Calculated properties

disilicon dinitride oxide in Cmc2$_{1}$, complex of an oxygen-on-nitrogen antisite defect and a nitrogen-on-oxygen antisite defect (ON–NO), net charge -2 e by r²SCAN => Bader charge of O (one atom 0.8 Å from the defect's centre) -1.62 e, Bader charge of Si (one atom 1.3 Å from the defect's centre) 2.61 e, Bader charge of Si (one atom 1.7 Å from the defect's centre) 2.07 e, Bader charge of Si (one atom 2.4 Å from the defect's centre) 3.13 e, Bader charge of N (one atom 2.4 Å from the defect's centre) -2.28 e, Bader charge of N (one atom 2.5 Å from the defect's centre) -2.29 e
monoclinic hafnium(IV) oxide in P2$_{1}$/c, fluorine in an interstitial position (F$_{i}$), net charge -1 e by r²SCAN => Bader charge of O (one atom 2.6 Å from the defect's centre) -1.29 e, Bader charge of O (one atom 2.8 Å from the defect's centre) -1.35 e, Bader charge of Hf (one atom 3.0 Å from the defect's centre) 2.65 e, Bader charge of O (mean over 2 atoms 3.1 Å from the defect's centre) -1.35 e, Bader charge of Hf (one atom 3.1 Å from the defect's centre) 2.65 e, Bader charge of Hf (one atom 3.3 Å from the defect's centre) 2.63 e
α-cristobalite SiO2(101) with 4.9 single silanols per nm², O atom (in C10H11HfO; bonded to H and Hf; accepting an H bond from O, donating an H bond to O) of the adsorbed product of the step O-Hf(C5H5)2Cl* + H2O → O-Hf(C5H5)2(OH)* + HCl (earlier: HfCp2Cl2 binds at O-H and loses Cl as HCl), coverage 0.61 per nm² by r2SCAN on r2SCAN+rVV10 geometries (remark: the product may have lower forms) => Bader charge of O (ground state) -1.27 e, Bader charge of O (with the core hole, counting its charge) -0.78 e, adsorbate's gain of Bader electrons with the core hole (which overstates the charge transfer) 0.14
hydroxylated (001) face of monoclinic-phase ZrO$_{2}$ bearing 7.5 bridging OH groups per square nanometer, O atom (in ClMoO2; bonded to Mo, and to Zr of the surface) of the adsorbed product of the step O-H* + MoO2Cl2 → O-MoO2Cl* + HCl, 0.93 nm⁻² coverage by r2SCAN on r2SCAN+rVV10 geometries (remark: the product may have lower forms) => Bader charge of O (ground state) -0.94 e, Bader charge of O (with the core hole, counting its charge) -0.63 e, adsorbate's gain of Bader electrons with the core hole (which overstates the charge transfer) 0.37